LC-ωPBE-D3(BJ)/SMD//B3LYP-D4 with no outer waters predicts that the aqueous equilibrium [Cu(H2O)4]⁺ + C2H3O2⁻ ⇌ [Cu(C2H3O2)(H2O)] + 3 H2O (ligand, in any protonation state: acetate) (remark: the same calculation in ωB97M-V/SMD missed its lab check; the method's mean absolute error on like measurements is 8.8 log units) has a log₁₀ K_bind (25 °C) of 8.8. LC-ωPBE-D3(BJ)/SMD//B3LYP-D4 with no outer waters predicts that the aqueous equilibrium [ScF5(H2O)]²⁻ + F⁻ ⇌ [ScF6]³⁻ + H2O (remark: the same calculation in ωB97M-V/SMD missed its lab check; the method's mean absolute error on like measurements is 8.8 log units) has a log₁₀ K_bind (25 °C) of 7.0. r2SCAN-D4/SMD//B3LYP-D4 with 12 explicit outer waters predicts that the aqueous equilibrium [Ru(H2O)6]³⁺ + C2H4O7P2⁴⁻ ⇌ [Ru(C2H5O7P2)(OH)(H2O)3]⁻ + 2 H2O (ligand, in any protonation state: 1-hydroxyethane-1,1-diphosphonate) (remark: the same calculation in ωB97M-V/SMD missed its lab check; the method's mean absolute error on like measurements is 1.9 log units) has a log₁₀ K_bind (25 °C) of 22.8. ωB97M-V/SMD//B3LYP-D4 with 12 explicit outer waters gives the replacement of H2O in [PbF2(H2O)] by F⁻ to form [PbF3]⁻ in aqueous solution (remark: this method missed its lab check; the method's mean absolute error on like measurements is 1.8 log units) a log₁₀ K_bind (25 °C) of 1.2 and a standard Gibbs free energy of reaction at 25 °C of -6.7 kJ/mol.